Calculated properties

crystal & case & theory & result \\
\hline
polar orthorhombic (Pca21) ZrO2 with La on 6.25% of the cation sites and Nb on 6.25% of the cation sites & clamped to the polar phase's (001) plane at 0% biaxial strain, in its own lowest orientation, one quasi-random Zr28La2Nb2O64 cell & r²SCAN+rVV10 & mean atomic charge of La from Bader analysis 2.15 e; mean atomic charge of Zr from Bader analysis 2.69 e; mean atomic charge of Nb from Bader analysis 2.87 e; mean atomic charge of O from Bader analysis -1.33 e \\
tetragonal (P42/nmc) ZrO2 with La on 3.12% of the cation sites and H on 1.56% of the anion sites & stress-free, one quasi-random Zr31LaO63H cell & r²SCAN+rVV10 & mean atomic charge of La from Bader analysis 2.12 e; mean atomic charge of Zr from Bader analysis 2.69 e; mean atomic charge of O from Bader analysis -1.35 e; mean atomic charge of H from Bader analysis -0.62 e \\
vacancy-compensated La-doped Pca2₁ ZrO$_2$, La on 6.25% of cation sites and vacancies on 1.56% of O sites & +2% biaxial strain relative to the polar phase's (111) plane, lowest-energy orientation for this phase, one Zr$_{30}$La$_2$O$_{63}$ SQS cell & r²SCAN+rVV10 & mean atomic charge of La from Bader analysis 2.15 e; mean atomic charge of Zr from Bader analysis 2.69 e; mean atomic charge of O from Bader analysis -1.35 e \\